Calculations on a neutral N vacancy (site 2 of 2) in BN (P-6m2) (36-atom cell, N-rich) with rev-vdW-DF2 yield a formation energy of 8.05 eV. With HSE06@PBE, we obtain for hexagonal ZnS(11-20) surface (5.8 Å film) an ionization potential of 7.07 eV. In the lab, ZnS (phase not stated) shows an ionisation energy of 7.6 eV. With Tersoff (force field), we obtain for the (11-20) surface of CSi3 (R3m) (6.8 Å film) a surface energy of 1.41 J/m2. Calculations on AlCu3(1 0 0) surface (Pmmn) (6.4 Å film) with GGA-PBE yield a mean distance to the nearest neighbour of 2.594 Å, a distance between the film's outermost nuclei of 4.380 Å and a shortest distance between two atoms of 2.577 Å. Calculations on MnSe (R-3m) with GGA-PBEsol yield a lattice constant a of 3.753 Å and a lattice constant c of 9.141 Å. With SevenNet-l3i5 (machine-learned potential), we obtain for a neutral Ag-on-Sn antisite in AgSnSe2 (R-3m) (28-atom cell, from the pure elements) a formation energy of 0.71 eV. Calculations on GaAu(0 0 1) surface (Pnma) (12.9 Å film) with GGA-PBEsol yield a work function of 4.37 eV. With GGA-PBE, we obtain for In3AsSb2(11-20) surface (P3m1) (4.5 Å film) (remark: doubtful: it includes the strain energy of another functional's geometry) a surface energy of 0.31 J/m2. With GGA-PBE, we obtain for an Y_Ba center in Zn2SrBaGe2 (P-6m2) (1 in 4) a density of states within about 0.4 eV of the Fermi level of 0.429 states/eV per atom. With GGA-PBE, we obtain for InGaO3 (R3c) a static dielectric constant of 16.2. Calculations on a nanosheet of W2NbS3Se3 (Cm) (1 layer) with r²SCAN+D3(BJ)-ATM (remark: doubtful: it includes the strain energy of another functional's geometry) yield a formation energy of -0.84 eV/atom. Calculations on a nanosheet of rhombohedral GeSe (R3m) (3 layers) with rev-vdW-DF2 yield a cleavage energy of 0.89 J/m2. Calculations on a nanosheet of ordered GeS0.25Se0.75 (Pmc2_1) (2 layers) with LDA (remark: doubtful) yield an electron affinity of 3.87 eV. With r²SCAN, we obtain for HfSiO4(1 1 0) surface (I4_1/amd) (11.7 Å film) an ionization potential of 8.23 eV. With GGA-PBEsol, we obtain for ordered W0.25Mo0.75(0001) surface (R-3m) (4.5 Å film) a work function of 4.00 eV. With GGA-PBE, we obtain for the (11-20) surface of Hg2PBr (R3m) (4.3 Å film) an ionization potential of 5.83 eV. With GGA-PBE, we obtain for ordered Hf0.25Ti0.75O2 (Immm) a mean distance from Hf to its 6 nearest neighbours of 2.072 Å. With GGA-PBE, we obtain for RuZrN2 (R-3m) a volume of 10.6 Å³/atom. With r²SCAN+D3(BJ)-ATM, we obtain for a nanosheet of BiCaS2F (P4/nmm) (2 layers) an ionization potential of 5.03 eV. With GGA-PBE, we obtain for a Sb_Si center in Ti3NbSi2Ge2 (Pmmm) (12.5% Sb) a density of states within about 0.4 eV of the Fermi level of 0.609 states/eV per atom. With r²SCAN, we obtain for a film with its surfaces parallel to the (110) planes of InAgYNa (about 8 Å thick) a density of states within about 0.2 eV of the Fermi level of 0.655 states/eV per atom. With PBE+D3(BJ), we obtain for La2OS2(0 1 0) surface (Pnma) (4.1 Å film) an electron affinity of 2.40 eV. Calculations on ScYB4 (Pmmm) with LDA (remark: doubtful: it includes the strain energy of another functional's geometry) yield an energy of mixing from ScB2 and YB2 in the P6/mmm structure of 30.03 meV/atom. With PET-OMat-S (machine-learned potential), we obtain for a neutral Sn vacancy (next to 4 Ge) in Sn3Ge3Si4 (Cm) (30-atom cell, from the pure elements) a formation energy of 1.52 eV. Calculations on Bi2Sb2Se3Te3 (Cm) with HSE06@PBE yield a computed band gap of 0.25 eV. Calculations on AlGa2InP4(0 1 0) surface (Cm) (5.9 Å film) with PBE0@PBE yield a computed band gap of 1.90 eV. With GGA-PBEsol, we obtain for a Zn_Pt center in L12 Pt3Ti (1 in 24) a substitution energy of 0.88 eV. Calculations on ZnHg2S2Se (P3m1) with GGA-PBE yield a lattice constant a of 4.157 Å and a lattice constant c of 10.35 Å. Calculations on a neutral V_Sb center (next to 3 Al and 1 Ga) in AlGa2PSb2 (P3m1) (24-atom cell, from the pure elements) with r²SCAN yield a formation energy of 3.16 eV. Calculations on zinc-blende Si0.5Ge0.5(1 1 0) surface (F-43m) (17.8 Å film, hydrogen-capped) with GGA-PBE yield an electron affinity of 3.58 eV. With PET-OMAD-S (machine-learned potential), we obtain for PbBr2(1 0 0) surface (P4_2/mnm) (10.6 Å film) a surface energy of 0.15 J/m2. With LDA, we obtain for α-V2O5(0 1 0) surface (17.4 Å film) an ionization potential of 6.56 eV.